Calculated properties

formula	space group	functional	result
Ag8As	I4/mmm	r2SCAN	resistivity × MFP, worst axis 17.1 ×10⁻¹⁶ Ω m²
La2Pt3Al4Sn	P-4m2, No. 115	r2SCAN	resistivity × MFP, worst axis 48.4 ×10⁻¹⁶ Ω m²
Fe5Co6Ir	Cmmm	r2SCAN	resistivity × MFP, worst axis 19.1 ×10⁻¹⁶ Ω m²; transport spin polarisation 62 %
HfZn2Al3	Cmmm, No. 65	r2SCAN	resistivity × MFP, worst axis 19.4 ×10⁻¹⁶ Ω m²
Ti3NbFe4	P4/mmm	r2SCAN	resistivity × MFP, worst axis 10.5 ×10⁻¹⁶ Ω m²; transport spin polarisation 34 %
HfTiNb3	Cmcm, No. 63	r2SCAN	resistivity × MFP, worst axis 13.4 ×10⁻¹⁶ Ω m²
IrPdZnIn	Pmmm	r2SCAN	resistivity × MFP, worst axis 21.3 ×10⁻¹⁶ Ω m²
Au2ZnBi	P21/m, No. 11	r2SCAN	resistivity × MFP, worst axis 14.0 ×10⁻¹⁶ Ω m²
Sc7Zr	Pmm2, No. 25	r2SCAN	resistivity × MFP, worst axis 31.6 ×10⁻¹⁶ Ω m²; transport spin polarisation 36 %
Mg16AgAl12	R3m, No. 160	r2SCAN	resistivity × MFP, worst axis 20.5 ×10⁻¹⁶ Ω m²
Sc8Hf	I4/mmm, No. 139	r2SCAN	resistivity × MFP, worst axis 37.5 ×10⁻¹⁶ Ω m²
WCo5Ga4	P4/mmm, No. 123	r2SCAN	resistivity × MFP, worst axis 44.6 ×10⁻¹⁶ Ω m²; transport spin polarisation 1 %